DFT results

## amorphous germanium-antimony-selenium (8 at.% Ge, 40 at.% Sb and 52 at.% Se)
r2SCAN+rVV10 results
remark: a learned potential made the glass; this method failed its lab check; its conductivities tend to be low
k_AF (T = 600 K): 0.156 W m-1 K-1

## amorphous Si71B24P5 oxide
r2SCAN+rVV10 results
remark: a learned potential made the glass; the cells have voids; this method failed its lab check; its conductivities tend to be low
k_AF (T = 100 K): 0.407 W m-1 K-1
k_AF (T = 150 K): 0.555 W m-1 K-1
k_AF (T = 200 K): 0.660 W m-1 K-1
k_AF (T = 250 K): 0.738 W m-1 K-1
k_AF (T = 400 K): 0.883 W m-1 K-1
k_AF (T = 500 K): 0.938 W m-1 K-1

## amorphous germanium-selenium (18 at.% Ge and 82 at.% Se)
r2SCAN+rVV10 results
remark: a learned potential made the glass; this method failed its lab check; its conductivities tend to be low
k_AF (T = 600 K): 0.134 W m-1 K-1

## a-HZO (Zr:Hf = 66:34)
r2SCAN+rVV10 results
remark: a learned potential made the glass; this method failed its lab check; its conductivities tend to be low
k_AF (T = 600 K): 1.12 W m-1 K-1